Crystal & Space group & Method & Remark & Polycrystalline transverse sound velocity [km/s] & Debye temperature Θ$_D$ from the average sound velocity [K] \\
\hline
monoclinic Al$_2$MoNi$_3$B$_4$ & Cm, no. 8 & SevenNet-l3i5 (machine-learned potential) & doubtful: it relaxed to a cell whose proportions differ from the given one's by over 8% & 3.225 & 501.2 \\
monoclinic PtCoIr$_2$Ge$_4$Si$_4$ & P2/m, no. 10 & PET-OMat-S (machine-learned potential) & - & 1.496 & 199.9 \\
monoclinic NiCoY$_6$Te$_2$ & Pm, no. 6 & MACE-MPA-0 (machine-learned potential) & - & 2.086 & 233.5 \\
tetragonal PtFe$_2$B$_2$ & P4/mbm, no. 127 & DFT (PBEsol) & - & 2.915 & 459.2 \\